Simulation summary

| compound | system | theory | remark | formation energy of the final state from the neutral dangling bond and gas-phase H$_{2}$O [eV] |
|---|---|---|---|---|
| an In dangling bond (backed by two P and one O) near the interface of Al2O3 on In-terminated InP(001) | 0.4 Å into the InP from interface 2, the lower cation-terminated (001) face of InP against Al2O3, total charge 0, reaction: In• + H2O → In-OH + H | r²SCAN | one path at one site in one model; the released atom ends up bonded, not free; the products have a lower arrangement; not checked against measurements | 0.37 |
| dangling bond on an As atom back-bonded to one As, one Ga and one In, near the interface between Al$_{2}$O$_{3}$ and In$_{0.5}$Ga$_{0.5}$As(001) terminated by As | 1.4 Å into the In0.5Ga0.5As from interface 2, the lower As-terminated (001) face of In0.5Ga0.5As against Al2O3, total charge 0, reaction: among the atoms of As• + H2O, a step that breaks O-H and forms As-H | RPBE | one path at one site in one model; not checked against measurements | -0.21 |